Computed values

At the HSE06 on r2SCAN geometries level, a Ga atom (bonded to 4 O; 3.44 Å from the defect) at an O vacancy (charge +2; the missing O was bonded to 1 In, 1 Ga and 2 Zn; nearest metals Zn at 1.9 Å, Ga at 2.4 Å, Zn at 2.5 Å, In at 2.6 Å and Ga at 3.4 Å) in amorphous InGaZnO4 (remark: such values missed their lab check; a learned potential made the glass; includes a lasting rearrangement of the glass) shows a quadrupole coupling C_Q of ⁷¹Ga of 12.2 MHz.
At the r2SCAN meta-GGA level, Ag on Hf's site in monoclinic HfO2 in P21/c (net spin 1 μB at charge 0 and 0 μB at charge -1) (remark: one charge is never the lowest (negative U)) shows a mass-weighted displacement ΔQ between the charge states (0/-1) of 3.07 amu^½ Å and a largest displacement of an atom between the charge states (0/-1) of 0.20 Å.
According to rev-vdW-DF2, an adlayer of NH on Mo/Si-terminated tetragonal MoSi2(110) (1.25 nm² cell) (remark: not checked against measurements; the surface itself rearranges; at best metastable in rev-vdW-DF2; may be far too high, as forms that rebuild the surface were set aside) has a mean formation energy per adsorbate (13.6 per nm², against NH3(g) and H2(g)) of 0.03 eV and a mean formation energy per adsorbate (15.2 per nm², against NH3(g) and H2(g)) of 0.29 eV.
According to ωB97M-V//ωB97X-D3(BJ), the dipolar dissociation (DD) channel e⁻ + IrO2Br → Br⁻ + [IrO2]⁺ + e⁻ (gas phase) (remark: not checked against measurements) has a thermochemical threshold energy at 0 K of 10.20 eV.
At the rev-vdW-DF2 level, the band of the symmetric C-H stretch of CH3 bonded to N (2 modes per cell) at the reacting site after the step N-H* + Hf(NEtMe)4 → N-Hf(NEtMe)3* + HNEtMe on α-cristobalite SiO2(101) with a surface NH2 density of 4.9 nm⁻² (cell covering 1.6 square nanometres) (remark: such values missed their lab check in r2SCAN+rVV10; one of several forms of this termination; the product may have lower forms) shows a harmonic wavenumber (intensity-weighted mean) of 2846 cm-1.
According to PBE0-D3(BJ)/SMD//B3LYP-D4, the aqueous cleavage of the Si-O bond of SiH-O at a corner of the cage Si4O6, whose other corners bear H (a cluster model of hydrogen silsesquioxane) by water (microsolvated by 3 additional waters, in pure water, associative channel) (remark: this method missed its lab check; in ωB97M-V/SMD it lies below a neighboring minimum, so is no barrier from that side) has a Gibbs energy of the second transition state relative to the separated reactants (2 H transfers, 25 °C) of 41.6 kJ/mol and a Gibbs energy of the third transition state relative to the separated reactants (Si-O breaks and 2 H transfers, 25 °C) of 44.7 kJ/mol.
At the r2SCAN meta-GGA level, an In atom (bonded to 6 O; 2.67 Å from the defect) at interstitial H (charge -1; as a hydroxyl; nearest metals Ga at 2.6 Å, In at 2.6 Å, Ga at 2.6 Å, In at 2.7 Å and Ga at 3.1 Å) in amorphous In-Ga-Zn oxide (In:Ga:Zn = 2:2:1) (remark: not checked against measurements; a learned potential made the glass; it may ionize in a larger cell; metals trap two of the electrons, and in HSE06 such forms are almost never as stable as charge +1; without the cell's charged background, about 0.2 eV higher per unit of positive charge; with the core hole its sign may differ) shows an initial-state In 1s binding-energy shift (relative to its element's mean in the defect-free film) of 0.44 eV and an initial-state In 1s binding-energy shift (relative to the same atom without the defect) of 0.26 eV.
According to r2SCAN+rVV10, Bi adatom on free-standing graphene with a divacancy having 4 edge C atoms substituted by N (at the site where it adsorbs) (remark: this method missed its lab check) has a distance from the sheet's mid-plane of 1.21 Å.
According to transition-state theory on ωB97M-V//r2SCAN+rVV10, the reaction [C2H5S]* + MoO2Cl2 → Cl* + [C2H5S]MoO2Cl at a full inhibitor layer of ethanethiol (bound by EtSH + OH* → C2H5S* + H2O; 4.5 per nm²), less one molecule per cell, on amorphous Al2O3 with 7.2 OH per nm² (1.11 nm² cell, gas at 10 Pa) (remark: not checked against measurements; one patch of a glass that a learned potential made; the slab has a lower form; with estimated vibrations) has a log10 of the rate constant of the reaction from the adsorbed state in s⁻¹ (400 °C) of 6.8.
According to r2SCAN+rVV10, the reaction O-H* + RuCp2 → O-Ru(C5H5)* + CpH (RuCp2 = bis(cyclopentadienyl)ruthenium) on hydroxylated monoclinic ZrO2 (-111) surface with a bridging OH density of 4.5 nm⁻² (cell footprint 1.33 nm²) has a length of the new Ru-O bond in the product of 1.88 Å.
According to r2SCAN+rVV10, adsorbed atomic Cl on clean monoclinic WO3(001) (0.92/nm² coverage) has a shortest bond from adsorbate Cl to surface W of 2.63 Å.
At the r2SCAN+rVV10 level, tetragonal P42/nmc ZrO2 with Al and V substituting 6.25% and 6.25% of the cations, respectively (zero stress, one Zr28Al2V2O64 special quasirandom structure (SQS)) (remark: the tetragonal cell is distorted, and is tetragonal only on average) shows an effective coordination number of O of 2.9 and a mean bond length of O of 2.068 Å.
According to r2SCAN meta-GGA, an In atom (with a share of the trapped electrons; neighbours O at 2.10, 2.16, 2.27 and 2.47 Å; nearest metal Zn at 2.61 Å; 3.24 Å from the defect) at interstitial H (charge -1; as a hydroxyl; nearest metals In at 2.7 Å, In at 2.8 Å, In at 2.9 Å, In at 3.0 Å and Zn at 3.1 Å) in non-crystalline In–Ga–Zn oxide with [In]:[Ga]:[Zn] = 3:1:1 (remark: a learned potential made the glass; metals trap two of the electrons, and in HSE06 such forms are almost never as stable as charge +1; includes a lasting rearrangement of the glass) has a gain of s electrons in the atom's sphere (relative to the same atom without the defect) of 0.15.
At the RPBE + defect scattering theory level, the Si_Al defect in NbAl3 in I4/mmm (Al on 2b sites, Al3Ti prototype (D0_22)) (remark: not checked against measurements; only the initial slope, as a whole at.% may add far less; may not be converged with the cell's size) shows a residual resistivity in the dilute limit (averaged over directions) of 13.2 μΩ cm per at.%.
According to r2SCAN+rVV10//rev-vdW-DF2, adsorbed BHN(CH3)2 on Mo(110) (remark: the same calculation in rev-vdW-DF2 missed its lab check) has a formation energy (against BH3(g), NH3(g), CH4(g) and H2(g)) of -1.51 eV.
According to transition-state theory on HSE06-D3(BJ)//r2SCAN+rVV10, aniline adsorbed on Si(100)-(2×1), with one OH and one H on each dimer, and every OH on the same side of the row (1.18 nm² cell) (remark: not checked against measurements) has a Arrhenius activation energy of molecular desorption (250 °C) of 0.73 eV, a log10 of the rate constant of molecular desorption in s⁻¹ (150 °C) of 9.1, a log10 of the rate constant of molecular desorption in s⁻¹ (250 °C) of 10.7, a log10 of the rate constant of molecular desorption in s⁻¹ (350 °C) of 11.9 and a log10 of the rate constant of molecular desorption in s⁻¹ (450 °C) of 12.7.
At the RPBE level, In2IrLi in Fm-3m (remark: not checked against measurements) shows a product ρλ of resistivity and mean free path (constant mean free path) of 10.1 ×10⁻¹⁶ Ω m².
According to r2SCAN meta-GGA, the (V_C + V_C) complex in 4H-SiC in P6_3mc (global-minimum configuration found for each charge state) (remark: not checked against measurements) has a lowest principal value of the elastic dipole (positive if it expands the crystal) (charge +2, Fermi level at the valence band top) of -15.8 eV, a middle principal value of the elastic dipole (positive if it expands the crystal) (charge +2, Fermi level at the valence band top) of -4.9 eV and a highest principal value of the elastic dipole (positive if it expands the crystal) (charge +2, Fermi level at the valence band top) of 14.3 eV.
At the HSE06 hybrid DFT level, As on Zn's site in ZnTe in F-43m (remark: a further charge may be stable) shows a highest stable charge of 1 e.
At the PBE0-D3(BJ)//ωB97X-D3(BJ) level, the appearance of I⁺ from gaseous AsI3 under electron impact (co-products: AsI2 + 2 e⁻) (remark: not checked against measurements) shows a thermochemical threshold energy at 0 K of 12.28 eV.
According to r2SCAN+rVV10//rev-vdW-DF2, the elementary step CH3* + O* → CH2* + OH* on Ru(10-11) (remark: the same calculation in rev-vdW-DF2 missed its lab check) has an activation barrier from the separately adsorbed reactants of 1.44 eV.
At the ωB97M-V//ωB97X-D3(BJ) level, the gas-phase dissociation WCl3(OH)⁺ → WCl2(OH) + Cl⁺ (remark: not checked against measurements) shows a dissociation energy at 0 K of 8.98 eV.
According to r2SCAN on r2SCAN+rVV10 geometries, one He atom in amorphous silicon nitride with 20 at.% incorporated H (SiN:H, simulated as Si44N62H26) (in a ring of 6 Si and 6 N atoms at the bottleneck of a single cell, with a closest contact of 1.76 Å (He–H), centered 1.65 Å from the nearest atom in the unperturbed amorphous structure) (remark: not checked against measurements; the glass is a bond-switching model) has a barrier to permeation (highest point of the easiest path through the glass, relative to the free gas) of 1.08 eV and a barrier to diffusion (highest point of the easiest path through the glass, relative to the lowest site) of 0.99 eV.
At the r2SCAN with semicore states level, an O atom (bonded to 4 In at 2.13 to 2.30 Å) in amorphous In2O3 (pristine, quenched model 2) (remark: such values missed their lab check; a learned potential made the glass) shows a quadrupole coupling C_Q of ¹⁷O of 2.30 MHz.
At the harmonic transition-state theory on rev-vdW-DF2 level, CH3CH_ads → CH3C_ads + H_ads on aluminum-terminated theta-phase CuAl2(001) (remark: this method missed its lab check on barriers; the surface itself rearranges) shows a log10 of the forward rate constant in s⁻¹ (200 °C) of 0.9, a log10 of the forward rate constant in s⁻¹ (300 °C) of 3.1, a log10 of the forward rate constant in s⁻¹ (400 °C) of 4.7 and a log10 of the backward rate constant in s⁻¹ (300 °C, per site at unit coverages) of 5.3.
According to HSE06 on r2SCAN geometries, an O atom (bonded to 1 Ga and 3 Zn at 1.91 to 2.10 Å) in amorphous In-Ga-Zn oxide (In:Ga:Zn = 1:2:1) (defect-free, quenched sample 2) (remark: such values missed their lab check; a learned potential made the glass) has a quadrupole coupling C_Q of ¹⁷O of -4.07 MHz.
At the ωB97M-V//ωB97X-D3(BJ) level, the gas-phase dissociative ionization e⁻ + Ru(acac)(cod) → Ru(acac) + cod⁺ + 2 e⁻ (acac: acetylacetonato, cod: 1,5-cyclooctadiene) (remark: not checked against measurements; a ground state's spin is unsure) shows a thermochemical threshold energy at 0 K of 12.22 eV.
According to r2SCAN-D4//ωB97X-D3(BJ), gaseous NbBr2⁺ (triplet, cation of: niobium dibromide) (remark: the singlet is spin-contaminated, so the true gap is probably about twice this) has an electronic energy of the singlet relative to the triplet of 0.30 eV.
At the ωB97M-V//ωB97X-D3(BJ) level, the gas-phase dissociation Mn(MeCp)(CO)3⁻ → Mn(CO)3⁻ + MeCp (remark: not checked against measurements; the double hybrid and the other functionals disagree; a structure keeps a stray imaginary mode; a ground state's spin is unsure; spin-contaminated; the ion is at best metastable; a dipole-bound anion wouldn't show in this basis) shows a dissociation energy at 0 K of 3.38 eV.
At the r2SCAN meta-GGA level, an In atom (bonded to 6 O; 2.84 Å from the defect) at interstitial H (charge +1; as a hydroxyl; nearest metals In at 2.6 Å, Ga at 2.6 Å, In at 2.7 Å, Ga at 2.8 Å and In at 2.8 Å) in amorphous In-Ga-Zn oxide (In:Ga:Zn = 2:1:1) (remark: not checked against measurements; a learned potential made the glass; without the cell's charged background, about 0.2 eV higher per unit of positive charge; with the core hole its sign may differ) shows an initial-state In 1s binding-energy shift (relative to its element's mean in the defect-free film) of -0.33 eV and an initial-state In 1s binding-energy shift (relative to the same atom without the defect) of 0.04 eV.
At the r2SCAN with semicore states level, an O atom (bonded to 3 Ga at 1.95 to 2.06 Å) in amorphous Ga2O3 (pristine, quenched model 3) (remark: such values missed their lab check; a learned potential made the glass) shows a quadrupole coupling C_Q of ¹⁷O of 3.76 MHz.
At the GGA-PBEsol level, RP-phase Sr2TiO4 co-doped with 2 La and 2 Na at the Sr site per 4 f.u. (lowest arrangement found, stress-free, space group Cmm2, the ideal Ruddlesden-Popper cell's axes a ≤ b) (remark: not checked against measurements) shows a lattice constant a of 3.841 Å, a lattice constant b of 3.843 Å, a lattice constant c of 12.491 Å, a volume per formula unit of 92.20 Å³ and a mean bond angle at the anions that join octahedra of 168.3 degrees.